First-principles data

Task: estimate the DD-r2SCAN result for a C–C defect pair (CO–CO) in quartz (SiO2) [P3221, #154] (in its lowest form at each charge) (remark: depends on the cell's size; not checked against measurements).
Answer: pressure coefficient of ε(0/-1) − E_V 43 meV/GPa and linear pressure coefficient of E_CBM − ε(0/-1) 86 meV/GPa

Q: What does HSEsol give for Sr on La's site next to interstitial H in rhombohedral LaAlO3 [R-3c] (in its lowest form at each charge) (remark: rough, as the host's stress is far from linear; depends on the cell's size; not checked against measurements)?
A: The pressure coefficient of ε(+1/0) − E_V is -7 meV/GPa and the linear pressure coefficient of E_CBM − ε(+1/0) is -4 meV/GPa.